DFT results

Formula  Space group  System  Method  Rough share of the projected density of states at the Fermi level (on Ni) [%]  Rough share of the projected density of states at the Fermi level (on Al) [%]  Rough share of the projected density of states at the Fermi level (on Pt) [%]
NiAl  Pm-3m  randomly placed Pt atoms on Ni sites, 25.0 per 100 lattice sites, or 50% of the Ni sites  r2SCAN on PBEsol geometries  53  10  38